Computed values

At the PET-OMat-S (machine-learned potential) level, the In_Mo defect in TaMoSe₄ (P-6m2) (1 in 4) (remark: doubtful: it includes the strain energy of another functional's geometry) shows a substitution energy of 3.35 eV.

According to AM05, the Ag_Pd defect in Pd₂Si (Fm-3m) (1 in 16) (remark: doubtful: it includes the strain energy of another functional's geometry) has a substitution energy of 1.60 eV.

According to MACE-MPA-0 (machine-learned potential), the Ge_Bi defect in a sheet of SnBiSbSe₄ (1 in 4) has a substitution energy of 0.39 eV.

According to MACE-MPA-0 (machine-learned potential), the C_N defect (site 1 of 5) in YSc₃AlN₅ (R3m) (1 in 15) has a substitution energy of 3.65 eV.

According to MACE-MPA-0 (machine-learned potential), the Mg_Al defect (site 3 of 3) in GaAlAs₂ (P3m1) (1 in 9) has a substitution energy of 0.48 eV.

According to PET-OMAD-S (machine-learned potential), the P_Sb defect (next to 1 Cd and 3 Sn) in CdSnSb₂ (R3m) (1 in 14) has a substitution energy of 0.28 eV.

At the PBE level, the Ca_Rb defect in RbZn₄As₃ (P4/mmm) (1 in 4) shows a substitution energy of 0.22 eV.

According to PET-OMat-S (machine-learned potential), the Li_Si defect (next to 2 Ge and 2 Si) in Si₂CGe (Pmm2) (1 in 16) has a substitution energy of -1.15 eV.

According to PET-OMat-S+D3(BJ) (machine-learned potential), P substituting for Se (next to 1 Pt and 2 Sn) in SnPtS2Se2 (Pm) (1 in 8) has a substitution energy of 1.14 eV.

At the PET-OMat-S (machine-learned potential) level, Bi substituting for Nb in NbMoS4 (Pmma) (1 in 4) (remark: doubtful: it includes the strain energy of another functional's geometry) shows a substitution energy of 5.73 eV.

At the PBE level, Rb substituting for Cs in tetragonal CsO2 (I4/mmm) (1 in 8) shows a substitution energy of 0.08 eV.

According to MACE-MPA-0 (machine-learned potential), the Fe_Mn defect (next to 8 Mn) in cubic Mn₃Ga (Fm-3m) (1 in 24) (remark: not the ground state) has a substitution energy of -0.14 eV.

At the r²SCAN+rVV10 level, the Sb_Se defect (site 4 of 4) in Sn₃S₂Se₄ (P3m1) (1 in 16) (remark: doubtful: it includes the strain energy of another functional's geometry) shows a substitution energy of 2.42 eV.

According to PBE, the Ag_Mg defect (site 2 of 2) in Mg₄ZnO₅ (R-3m) (1 in 16) (remark: doubtful: it includes the strain energy of another functional's geometry) has a substitution energy of 6.43 eV.

According to PBEsol, the Si_Ge defect in BeGeAs₂ (R3m) (1 in 7) (remark: doubtful: it includes the strain energy of another functional's geometry) has a substitution energy of -0.14 eV.

At the PBEsol level, the Mg_Ga defect (next to 4 Sb) in In₂Ga₄P₃Sb₃ (Pmm2) (1 in 8) shows a substitution energy of 0.12 eV.